Simulation summary

| Compound | Space group | Method | Result |
|---|---|---|---|
| TiGeO4 | Cmmm | r²SCAN | volumetric mass density 5.17 g cm⁻³; signed distance to the hull of all other phases (positive above) 15 meV/atom; E<sub>coh</sub> 5.88 eV atom⁻¹ |
| Li<sub>2</sub>Ni<sub>12</sub>As<sub>7</sub> | P-6, #174 | r²SCAN+rVV10 | volumetric mass density 7.64 g cm⁻³; signed distance to the hull of all other phases (positive above) -7 meV/atom; E<sub>coh</sub> 4.35 eV atom⁻¹; N(E<sub>F</sub>) 0.55 per eV per atom |
| Rb<sub>2</sub>AsI<sub>5</sub> | I4mm, #107 | r²SCAN+rVV10 | volumetric mass density 4.09 g cm⁻³; signed distance to the hull of all other phases (positive above) 41 meV/atom; E<sub>coh</sub> 2.44 eV atom⁻¹ |
| NiIr<sub>3</sub>Si<sub>4</sub> | Pm, #6 | r²SCAN | volumetric mass density 11.26 g cm⁻³; signed distance to the hull of all other phases (positive above) 0 meV/atom; N(E<sub>F</sub>) 0.21 per eV per atom |